DFT results

Calculations on dissociative electron ionisation of an isolated GaH2(NH3) molecule into GaH2⁺, neutral NH3 and 2 outgoing electrons with ωB97M-V//ωB97X-D3(BJ) (remark: not checked against measurements) yield a thermochemical threshold at 0 K of 7.62 eV.

With HSE06 on r2SCAN geometries, we obtain for an O atom (bonded to 2 In, 1 Ga and 1 Zn; 2.86 Å from the defect) at an O vacancy (charge +2; the missing O was bonded to 2 In and 2 Zn; nearest metals Zn at 2.0 Å, In at 2.2 Å, In at 2.5 Å, Zn at 2.6 Å and Ga at 3.1 Å) in InGaZnO4 in the amorphous phase (remark: such values missed their lab check; a learned potential made the glass; includes a lasting rearrangement of the glass) an electric quadrupole coupling constant C_Q of the O-17 nucleus of -1.40 MHz.

Calculations on the reaction MoCl5 → MoCl4* + Cl* at a full inhibitor layer of acetylacetone (enol) (bound by Hacac + OH* → C5H7O2* + H2O; 2.0 per nm²), less one molecule per cell, on non-crystalline TiO2 with 4.1 surface OH groups per square nanometer (in-plane cell area 1.46 nm²) with r2SCAN+rVV10 (remark: not checked against measurements; one patch of a glass that a learned potential made) yield a ΔE, separated reactants → adsorbed products of -1.36 eV.

With RPBE//r2SCAN+rVV10, we obtain for a rearranged configuration of a-SiO2 with surface OH after HCl adsorption at 0.7 molecules/nm² (1.45 nm² slab cell) (remark: one patch of a glass that a learned potential made) a vacuum level offset between the modified and unmodified surfaces (modified minus unmodified), referenced to the bulk-like region of the slab of 0.28 eV.

With HSE06 (partly with r2SCAN force constants) + T-matrix and Boltzmann transport, we obtain for a substitutional Hf impurity at the Mg site (HfMg) in rock-salt MgO (1×10²⁰ cm⁻³ of defects in the +2 charge state, neglecting phonon-carrier scattering) (remark: the same calculation in r2SCAN missed its lab check on dopants that give free carriers) a κ_lat at 300 K with the defects modeled as pure mass disorder of 42.5 W/m·K.

With RPA@PBEsol//r2SCAN+rVV10, we obtain for TiCl4(ads) on Si0.5Ge0.5(100)-(2×1)-Cl, with two Cl per dimer, one on each atom (molecularly adsorbed at 0.82 per nm²) (remark: not checked against measurements; one random arrangement of the alloy) an E_slab+ads − E_slab − E_ads,free of -0.27 eV.

Calculations on Al3Sc film growth on Al3Sc(111) (Al/Sc termination) from ScCl3–Al(N(CH3)2)3–H2 thermal ALD cycles (doses: 10 Pa for 2 s then 100 Pa for 10 s then 100 Pa for 10 s, with 5 s purges) with a mean-field microkinetic model on RPBE//rev-vdW-DF2 (worse than guessing on published processes) (remark: this model missed its lab check; saturation is unsure, as dense layers rebuild the surface; no growth of Al3Sc; that may be false, as this functional puts deposition too far uphill) yield a net Al gain per ALD cycle at a substrate temperature of 400 °C of 0.043 atoms/nm² and a net Sc gain per ALD cycle at a substrate temperature of 400 °C of 0.021 atoms/nm².

With scalar-relativistic Hartree-Fock, we obtain for an isolated pair of neutral Ar and Re atoms (lowest electronic state found, head-on collision, by centre-of-mass energy) (remark: not checked against measurements; lacks spin-orbit coupling, which matters here) a closest-approach distance at 1 eV of 2.638 Å, a closest-approach distance at 3 eV of 2.152 Å, a closest-approach distance at 10 eV of 1.739 Å, a closest-approach distance at 30 eV of 1.418 Å and a closest-approach distance at 100 eV of 1.096 Å.

Calculations on gaseous FCN (name: cyanogen fluoride) with r2SCAN-D4//ωB97X-D3(BJ) (remark: this method's mean absolute error is over its lab check's limit) yield a vertical ionization energy of 13.34 eV and an adiabatic electron affinity (EA_a) of 0.52 eV.

Calculations on gaseous Sr(allyl)2 (name: bis(allyl)strontium) with B2GP-PLYP-D3(BJ)//ωB97X-D3(BJ) (remark: not checked against measurements) yield a vertical ionization energy of 7.08 eV, an adiabatic ionization potential of 6.50 eV, an adiabatic electron affinity (EA_a) of 0.43 eV and a vertical detachment energy of the anion of 0.65 eV.

Calculations on the reaction Mo(CO)4(PF3)(g) + e⁻ → Mo(CO)4(g) + PF3⁺(g) + 2e⁻ with ωB97M-V//ωB97X-D3(BJ) (remark: not checked against measurements) yield a thermochemical threshold at 0 K of 12.88 eV.

With r2SCAN-D4//ωB97X-D3(BJ), we obtain for gaseous MoCp(NH2)2⁺ (triplet, cation of: diamido(cyclopentadienyl)molybdenum) (remark: a ground state's spin is unsure) an E_el(S = 0) − E_el(S = 1) of 0.43 eV.